Simulation summary

| Compound | Symmetry | System | Method | Result |
|---|---|---|---|---|
| BiTeO₃I | P2₁/c | neutral O monovacancy (V_O) (site 1 of 3), 24-atom host supercell | evGW@r²SCAN | calculated largest Eg near the Fermi energy 3.195 eV; calculated energy gap between occupied and unoccupied states 3.195 eV |
| Cu3ZnAl2 | Imma | (001) surface, 18.8 Å film | r2SCAN | mean nearest-neighbor separation 2.529 Å; film thickness measured between the outermost atomic centers 16.91 Å; smallest interatomic separation 2.507 Å |